DFT results

ordered Ga₀.₅Al₀.₅N(100) surface in P4̄m2, #115, thickness t = 11.0 Å by LDA (remark: doubtful: it includes the strain energy of another functional's geometry) -> surface energy per unit area 2.33 J/m^2
CoPtNi in Imm2, (010) surface, 9.1 Å film by vdW-DF-cx (remark: doubtful: it includes the strain energy of another functional's geometry) -> surface energy per unit area 2.90 J/m^2
double perovskite LiSr₂ReO₆(100) surface in I4/m, #87, thickness t = 5.5 Å by MACE-MPA-0 (machine-learned potential) -> surface energy per unit area 0.91 J/m^2
delta′-niobium mononitride(101̄0) surface, thickness t = 5.1 Å by CHGNet 0.3.0 (machine-learned potential) -> surface energy per unit area 0.80 J/m^2
NbWMo in Fmm2, (010) surface, 9.0 Å film by GGA-PBEsol -> surface energy per unit area 3.05 J/m^2
CoAgAs2 in P-3m1, (11-20) surface, 7.6 Å film by SevenNet-l3i5 (machine-learned potential) -> surface energy per unit area 0.88 J/m^2
zinc telluride (ZnTe) in P6₃mc, #186, (101̄0)-oriented surface, thickness t = 8.7 Å by GGA-PBEsol -> surface energy per unit area 0.55 J/m^2; vs measured: ZnTe (F-43m): surface energy = 0.56 J/m² ((110) face, fracture energy, fracture experiments)
Al1 Ga1 O3(112̄0) surface in R3̄, #148, thickness t = 7.3 Å by GGA-PBE (remark: doubtful: it includes the strain energy of another functional's geometry) -> surface energy per unit area 1.69 J/m^2
orthorhombic palladium monosilicide(010) surface, thickness t = 5.2 Å by PET-OMat-S (machine-learned potential) -> surface energy per unit area 1.17 J/m^2
L12 TiCo3 in Pm-3m, (111) surface, 4.1 Å film by PET-OMat-S (machine-learned potential) -> surface energy per unit area 2.18 J/m^2
CuPt-ordered InP₀.₅As₀.₅(112̄0) surface in R3m, #160, thickness t = 4.2 Å by PET-MAD-S 1.6 (machine-learned potential) -> surface energy per unit area 0.53 J/m^2
AlBN2 in Pmc21, (010) surface, 5.0 Å film by GGA-PBE (remark: doubtful: it includes the strain energy of another functional's geometry) -> surface energy per unit area 2.62 J/m^2
N1 Ta1 Ti1(100) surface in Cmmm, #65, thickness t = 14.0 Å by PET-OMat-S (machine-learned potential) -> surface energy per unit area 2.24 J/m^2
RhCo4 in I4/m, (110) surface, 7.9 Å film by GGA-PBEsol -> surface energy per unit area 2.90 J/m^2
ThCr2Si2-type LaNi₂As₂(101) surface, thickness t = 3.8 Å by r²SCAN -> surface energy per unit area 0.93 J/m^2
Al6 Lu1 Th1(112̄0) surface in P6̄m2, #187, thickness t = 9.4 Å by GGA-PBEsol -> surface energy per unit area 1.48 J/m^2
magnesium chromate(VI) (MgCrO₄) in I4₁/amd, #141, (110)-oriented surface, thickness t = 7.0 Å by GGA-PBEsol (remark: doubtful) -> surface energy per unit area 0.62 J/m^2
titanium monoaluminide (TiAl) in P6̄m2, #187, (112̄0)-oriented surface, thickness t = 8.5 Å by MEAM (force field) -> surface energy per unit area 1.79 J/m^2
monoclinic sodium nickelate(100) surface, thickness t = 7.5 Å by optB88-vdW (remark: doubtful: it includes the strain energy of another functional's geometry) -> surface energy per unit area 1.21 J/m^2
scandium(III) oxide (Sc₂O₃) in R3̄, #148, (112̄0)-oriented surface, thickness t = 5.4 Å by GGA-PBEsol -> surface energy per unit area 1.30 J/m^2
lithium indium ditelluride (LiInTe₂) in P3m1, #156, (112̄0)-oriented surface, thickness t = 6.8 Å by PET-OMat-S (machine-learned potential) -> surface energy per unit area 0.21 J/m^2
ordered AlP₀.₅Sb₀.₅(010) surface in Cm, #8, thickness t = 6.2 Å by PET-MAD-S 1.6 (machine-learned potential) -> surface energy per unit area 0.76 J/m^2
Ni3Si in Pm-3m, (111) surface, 6.0 Å film by GGA-PBEsol -> surface energy per unit area 2.20 J/m^2
chalcopyrite magnesium silicon arsenide(110) surface, thickness t = 6.3 Å by GGA-PBEsol -> surface energy per unit area 0.72 J/m^2